Computed values

When Ta2Nb2CN3 (No. 187) is calculated with r2SCAN meta-GGA (remark: doubtful: it includes the strain energy of another functional's geometry), the E_f is -0.97 eV per atom.

When Sr2MoVO6 (No. 42) is calculated with PBE+U, the E_f is -2.77 eV per atom.

We ran MACE-MPA-0+D3(BJ) (machine-learned potential) on Pb3SnTi2O9 (No. 123) and found that its E_f is -2.20 eV per atom.

When GeBiInSe4 (No. 119) is calculated with DFT (PBE) (remark: doubtful: it includes the strain energy of another functional's geometry), the E_f is -0.24 eV per atom.